Simulation summary

Formula; Case; Functional; Remark; log10 k_fwd (s⁻¹) at 200 °C; log10 k_fwd (s⁻¹) at 300 °C; log10 k_fwd (s⁻¹) at 400 °C
the reaction Ru(C2H5)Cp(CO)2* → Ru(cyclo[CCHCHCHCH])(C2H5)(CO)2* + H* on Ru(0001) precovered with 5.0 O per nm²; 1.59 nm² cell; harmonic transition-state theory on RPBE//rev-vdW-DF2; "may be too fast, as any rise to the separated fragments isn't counted; the reactant is unbound in this method, so this means little"; 6.4; 7.4; 8.1